Simulation summary

## orthorhombic Na2CuAs in Cmcm, neutral missing Cu atom, 32-atom supercell, referenced to the pure elements
LDA results
remark: doubtful: it includes the strain energy of another functional's geometry
energy of formation: 1.0 eV

## La2Ni4GeSi3 in P-4m2, neutral La vacancy, 30-atom cell, from the pure elements
AM05 results
remark: doubtful: it includes the strain energy of another functional's geometry
energy of formation: 4.9 eV

## tetragonal Ti2NiAl in I4/mmm, (100) surface plane, 6.2-Å-thick slab
HSEsol results
density of states within about 0.2 eV of the Fermi energy: 0.661 states/eV per atom

## tetragonal IrPd3 in I4/mmm, (100) surface plane, 7.8-Å-thick slab
MS-B86bl results
remark: doubtful: it includes the strain energy of another functional's geometry
surface energy per unit area: 1.9 J m-2

## Li2CaAg2As2 in R-3m
PBEsol results
elastic stiffness constant C33: 86.64 GPa
elastic stiffness constant C44: 23.49 GPa
polycrystalline Poisson's ratio ν (Hill average): 0.270
polycrystalline longitudinal sound velocity: 4.244 km/s
shear sound speed (polycrystalline): 2.384 km/s
Debye temperature from elastic constants: 300.7 K

## rhombohedral Cd4HgSe5 in R3m, (11-20) surface plane, 4.3-Å-thick slab
r2SCAN results
surface energy per unit area: 0.3 J m-2

## monoclinic La8AgSn2 in C2/m, (100) surface plane, 9.4-Å-thick slab
r2SCAN results
density of states within about 0.2 eV of the Fermi energy: 0.910 states/eV per atom

## Nb3Au2 in I4/mmm
WC results
density of states within about 0.4 eV of the Fermi energy: 0.660 states/eV per atom

## trigonal Co5Pd in P-3m1, (11-20) surface plane, 7.6-Å-thick slab
PBEsol results
total magnetic moment per atom: 1.5 μB per atom

## tetragonal YPtAg2 in I4/mmm, (100) surface plane, 8.0-Å-thick slab
r2SCAN results
mean nearest-neighbor separation: 2.811 Å
separation of the film's two opposite outermost atomic planes: 6.225 Å
shortest interatomic distance d_min: 2.766 Å

## tetragonal ZrAu in P4/nmm, (101) surface plane, 12.2-Å-thick slab
MS-PBEl results
theoretical bandgap: 0.0 eV

## rhombohedral CoB2SnO6 in R-3, Bi substituting for Sn, site fraction 1/4
PBEsol results
energy of substitution: 1.5 eV

## YZnPS, neutral P antisite on the S site in a sheet, supercell of 32 atoms
HSE06 results
theoretical width of the largest electronic gap close to EF: 0.817 eV
theoretical E_LUMO − E_HOMO: 0.694 eV
cell spin magnetic moment: 1 μ_B

## La8Rh5Co in I-4, Pd substituting for Rh (site 1 of 2), 1 in 10
HSE12s results
density of states within about 0.4 eV of the Fermi energy: 0.475 states/eV per atom

## monoclinic Y12Sc12ON23 in C2
PBEsol results
theoretical E_LUMO − E_HOMO: 0.000 eV

## cubic Y2CuGa in Fm-3m, (110) surface plane, 12.3-Å-thick slab
mBEEF results
remark: doubtful: it includes the strain energy of another functional's geometry
surface energy per unit area: 1.1 J m-2